Compound & Space group & Method & D_calc [g cm⁻³] & Energy relative to competing phases [meV atom⁻¹] & Cohesive energy of the solid [eV/atom] \\
\hline
CsAu2As & I41/amd & r2SCAN & 7.04 & -15 & 3.02 \\
CuCrHfSe4 & Imma & r2SCAN & 6.66 & 5 & 4.42 \\